Q: What does r2SCAN meta-GGA give for an O atom (bonded to 1 In and 2 Ga; 2.70 Å from the defect) at an O vacancy holding two H (charge 0; as two H on metals; the missing O was bonded to 1 In, 1 Ga and 1 Zn; nearest metals Ga at 1.9 Å, Zn at 2.3 Å, In at 2.5 Å, Ga at 2.8 Å and Ga at 3.1 Å) in am-InGaZnO4 (remark: not checked against measurements; a learned potential made the glass; includes a lasting rearrangement of the glass; with the core hole its sign may differ)?
A: The initial-state oxygen 1s core-electron binding energy minus its mean value in the film without defects is 0.01 eV and the initial-state oxygen 1s core-electron binding energy minus that of the same atom without the defect is 0.21 eV.

Q: What does r2SCAN meta-GGA give for an O atom (bonded to 3 In and 1 Zn; 3.68 Å from the defect) at an O vacancy (charge +2; the missing O was bonded to 2 In and 2 Zn; nearest metals Zn at 2.2 Å, In at 2.4 Å, In at 2.5 Å, Zn at 2.7 Å and Ga at 3.4 Å) in a-In–Ga–Zn–O with cation ratio In:Ga:Zn = 3:1:1 (remark: not checked against measurements; a learned potential made the glass; without the cell's charged background, about 0.2 eV higher per unit of positive charge; with the core hole its sign may differ)?
A: The initial-state oxygen 1s core-electron binding energy minus its mean value in the film without defects is 0.65 eV and the initial-state oxygen 1s core-electron binding energy minus that of the same atom without the defect is 0.18 eV.

Task: estimate the r2SCAN meta-GGA result for an O atom (bonded to 3 In and 1 Zn; 2.80 Å from the defect) at interstitial H (charge +1; as a hydroxyl; nearest metals Zn at 2.2 Å, In at 2.6 Å, In at 2.7 Å, In at 2.8 Å and In at 2.9 Å) in amorphous In-Ga-Zn oxide (In:Ga:Zn = 10:1:1) (remark: not checked against measurements; a learned potential made the glass; without the cell's charged background, about 0.2 eV higher per unit of positive charge; with the core hole its sign may differ).
Answer: initial-state oxygen 1s core-electron binding energy minus its mean value in the film without defects 0.47 eV and initial-state oxygen 1s core-electron binding energy minus that of the same atom without the defect 0.31 eV

Task: estimate the r2SCAN meta-GGA result for an O atom (neighbours Ga at 1.86 Å (which has 4 O), In at 2.18 Å (4 O), In at 2.19 Å (5 O), Zn at 2.22 Å (4 O); 2.68 Å from the defect) at an O vacancy holding one H (charge +1; as H on metal; the missing O was bonded to 2 Ga and 1 Zn; nearest metals Ga at 1.8 Å, Zn at 1.9 Å, Ga at 2.6 Å, Ga at 2.7 Å and Ga at 3.7 Å) in a-In–Ga–Zn–O with cation ratio In:Ga:Zn = 2:1:1 (remark: not checked against measurements; a learned potential made the glass; without the cell's charged background, about 0.2 eV higher per unit of positive charge; with the core hole its sign may differ).
Answer: initial-state oxygen 1s core-electron binding energy minus its mean value in the film without defects 0.78 eV and initial-state oxygen 1s core-electron binding energy minus that of the same atom without the defect 0.52 eV

Task: estimate the r2SCAN meta-GGA result for an O atom (bonded to 3 In and 1 Ga; 3.15 Å from the defect) at an O vacancy (charge +2; the missing O was bonded to 1 In and 2 Ga; nearest metals Ga at 1.9 Å, In at 2.5 Å, Ga at 2.7 Å, In at 3.4 Å and Ga at 3.5 Å) in indium gallium oxide (amorphous, 1 In per 1 Ga) (remark: not checked against measurements; a learned potential made the glass; includes a lasting rearrangement of the glass; without the cell's charged background, about 0.2 eV higher per unit of positive charge; with the core hole its sign may differ).
Answer: initial-state oxygen 1s core-electron binding energy minus its mean value in the film without defects 0.64 eV and initial-state oxygen 1s core-electron binding energy minus that of the same atom without the defect -0.17 eV

Task: estimate the r2SCAN meta-GGA result for an O atom (neighbours Ga at 1.82 Å (which has 4 O), Zn at 1.99 Å (5 O), In at 2.08 Å (6 O); 3.38 Å from the defect) at an O vacancy (charge 0; the missing O was bonded to 1 In and 2 Ga; nearest metals Ga at 1.5 Å, In at 1.7 Å, Ga at 2.9 Å, In at 3.0 Å and Zn at 3.2 Å) in a-In–Ga–Zn–O with cation ratio In:Ga:Zn = 4:2:3 (remark: not checked against measurements; a learned potential made the glass; with the core hole its sign may differ).
Answer: initial-state oxygen 1s core-electron binding energy minus its mean value in the film without defects -0.34 eV and initial-state oxygen 1s core-electron binding energy minus that of the same atom without the defect -0.47 eV